Calculated properties

Within PBEsol, PbB2SeS3 (C2) is found to have a mh* (harmonic average over directions) of 0.509 m0, a VRH shear modulus G of 26.52 GPa, a polycrystalline Young's modulus (Hill) of 67.67 GPa, a largest normal-mode wavenumber at the simulation cell's Brillouin-zone center of 764.3 cm⁻¹, an enthalpy of mixing ΔH_mix from the I422 end members PbB2Se4 and PbB2S4 of 3.342 meV/atom and a ν (Hill average) of 0.276.
Within HISS, Ti6AgAu (Pm-3) is found to have a polycrystalline longitudinal sound velocity of 5.540 km s⁻¹, a transverse sound velocity vt of the polycrystalline aggregate of 2.855 km s⁻¹ and a ΘD (elastic) of 374.4 K.
monoclinic Ag2CO3 (+0.75% shear strain between [001] and [010]) was studied in HSE06, where its lowest zone-center optical phonon frequency (negative if imaginary) equals 18.73 cm⁻¹.
Ba2TlO3Br (P4/nmm) was studied in r2SCAN+D3(BJ), where its volume per atom equals 20.9 A^3/atom.